rev-vdW-DF2 gives Ta(NH2)(HI) on N-terminated ε-TaN(10-11) a shortest bond from adsorbate Ta to surface N of 1.98 Å, a shortest bond from adsorbate Ta to surface Ta of 2.81 Å, a shortest bond from adsorbate I to surface Ta of 2.99 Å, a shortest bond from adsorbate N to surface Ta of 2.44 Å, a Ta-I bond length within the adsorbate of 2.83 Å and a I-H bond length within the adsorbate of 1.80 Å.